{"compound": "clean tungsten (110) surface", "system": "HfCl4 adsorbed on a full inhibitor layer of benzenethiol (bound by PhSH → C6H5* + S* + ½ H2; 2.0 per nm²), slab cell with a surface area of 1.48 nm²", "method": "r²SCAN+rVV10", "shortest distance from the molecule's Hf to an inhibitor's S [Å]": 2.76, "shortest distance from the molecule's Cl to the surface's W [Å]": 2.57, "shortest distance from the molecule's Hf to an inhibitor's C [Å]": 2.42, "height of the precursor's Hf above the undisturbed layer's top heavy atom [Å]": 1.2, "net Bader charge of the adsorbed molecule [e]": -0.14}